## gaseous Ta(CF3)F4, name: tetrafluoro(trifluoromethyl)tantalum
binary-encounter-Bethe (BEB) theory on G0W0 levels//ωB97X-D3(BJ) results
remark: not checked against measurements
σ_ion (total, electron impact, 15 eV): 0.138 Å²
σ_ion (total, electron impact, 20 eV): 1.60 Å²
σ_ion (total, electron impact, 30 eV): 5.57 Å²
σ_ion (total, electron impact, 50 eV): 10.0 Å²
σ_ion (total, electron impact, 70 eV): 12.1 Å²
σ_ion (total, electron impact, 100 eV): 13.1 Å²